DFT results

[r2SCAN+rVV10] free-standing wurtzite (P6_3mc) AlN(0001) slab with 4 cation layers, bare, faces named by its polarization as cut (remark: this method missed its lab check; the film left that phase as it relaxed, and what it became depends on the search): cation layer 1–2 spacing change vs. bulk (layer 1 at the positive polar face) = -15.0 %, cation layer 2–3 spacing change vs. bulk (layer 1 at the positive polar face) = -11.0 %, cation layer 3–4 spacing change vs. bulk (layer 1 at the positive polar face) = -15.0 %
[PBE0-D3(BJ)/SMD//B3LYP-D4 with no outer waters] aqueous conversion of [CrCl2(H2O)3] (square pyramidal, quintet) to [CrCl2(H2O)2] (square planar, quintet), balanced by liquid water (remark: not checked against measurements): standard Gibbs free energy change at 25 °C = -0.3 kJ mol⁻¹
[r2SCAN molecular dynamics] bare W(100) surface, one impact of a neutral 8 eV He atom, incident along the normal, on a line that passes 1.18 Å from W at the top and 1.37 Å from W 1.5 Å below the top, slab at 0 K, depths below the host's highest atom, negative above it (remark: one trajectory, not a mean): kinetic energy carried by the projectile 23.8 fs into the trajectory = 2.29 eV, kinetic energy carried by the projectile 25.9 fs into the trajectory = 1.19 eV, kinetic energy carried by the projectile 37.1 fs into the trajectory = 3.54 eV, kinetic energy carried by the projectile 45.8 fs into the trajectory = 6.01 eV, kinetic energy carried by the projectile 53.2 fs into the trajectory = 6.78 eV, kinetic energy carried by the projectile 60.3 fs into the trajectory = 6.88 eV
[ωB97M-V//ωB97X-D3(BJ)] gaseous ZnClI, name: chloroiodozinc (remark: not checked against measurements; probably a little low, as the bonds to iodine come out too short): vertical first electron affinity = 0.26 eV, anion vertical electron detachment energy (VEDE) = 2.34 eV
[scalar-relativistic PBE0] isolated neutral Li–Re diatomic system, lowest electronic state found, relative to the separate atoms (remark: not checked against measurements): interatomic potential at 0.125 Å = 9388.3 eV, interatomic potential at 0.15 Å = 6687.1 eV, interatomic potential at 0.2 Å = 3691.9 eV, interatomic potential at 0.25 Å = 2240.9 eV, interatomic potential at 0.3 Å = 1463.9 eV, interatomic potential at 0.35 Å = 1001.6 eV
[r2SCAN on r2SCAN+rVV10 geometries] pristine (0001) facet of α-phase Al2O3, C atom (bonded to 2 H, C and Al; C-C 1.54 Å, C-Al 1.99 Å) of intact adsorbed AlEt3, coverage 0.73 per nm² (remark: at best metastable, as a reacted form is lower): C Bader charge (ground state) = -0.58 e, Bader atomic charge q(C) in the core-hole final state, hole charge counted = -1.27 e, adsorbate Bader electron gain in the core-hole state (overstates charge transfer) = 0.11
[DFT-r2SCAN] amorphous InGaZnO4 (cooled at 3 K/ps), O atom (bonded to 2 In and 1 Ga; to 2 In, 1 Ga and 1 Zn without the defect; 3.49 Å from the defect) at interstitial H (charge -1; as a hydroxyl; nearest metals Ga at 2.6 Å, Ga at 2.6 Å, Zn at 3.1 Å, Zn at 3.1 Å and Zn at 3.2 Å) (remark: such values missed their lab check; a learned potential made the glass; metals trap two of the electrons, and in HSE06 such forms are almost never as stable as charge +1; includes a lasting rearrangement of the glass): ¹⁷O C_Q = 2.46 MHz, electric-field-gradient (EFG) asymmetry η = 0.79
[scalar-relativistic PBE0] isolated neutral La–Hg diatomic system, lowest electronic state found, relative to the separate atoms (remark: not checked against measurements): interatomic potential at 2.6 Å = 0.241 eV, interatomic potential at 2.8 Å = -0.175 eV, interatomic potential at 3 Å = -0.316 eV
[r2SCAN+rVV10] one W atom on unsupported monolayer h-BN with a hole formed by removing one N and its three neighbours, its 6 rim atoms each bonded to one H, where it lands: Bader partial charge of tungsten = 0.08 e, μ_W (Hirshfeld) = 5.51 μ_B, spin moment of the whole cell (N↑ − N↓) = 6 μ_B, nearest-neighbour W–B distance = 2.90 Å
[HSE06 ΔSCF on r2SCAN geometries] periclase (magnesium monoxide), complex formed by hydrogen in an interstitial position and a fluorine dopant on an oxygen site, charge 0, atom: Mg with 1 F at 1.89 Å and 5 O at 2.00 to 2.15 Å, 1.9 Å from the defect (remark: such values missed their lab check, which had only other elements; the frozen core may make Mg's shifts 10 to 20% too large): binding-energy shift of the Mg 2p photoemission peak from its position in the defect-free material = 0.16 eV
[binary-encounter-Bethe (BEB) theory on Hartree-Fock orbitals with an ωB97M-V threshold] gaseous SiH3(SH), name: (sulfanyl)silane (remark: not checked against measurements): peak total electron-impact ionisation cross-section = 8.30 Å², electron energy at the ionization cross section maximum = 62 eV
[r2SCAN + T-matrix and Boltzmann transport] 3C-carborundum, indium dopant on a carbon site, charge +2, 3 unpaired electrons, no free-carrier scattering, 1e20 defects/cm³ (remark: this method missed its lab check on dopants that give free carriers; the defect's scattering is probably a little low; leaves out scattering by the defect's spin or reorientation; may not be converged in the phonon mesh): lattice thermal conductivity κL at 300 K including only the force-constant perturbation of the defect = 255 W m-1 K-1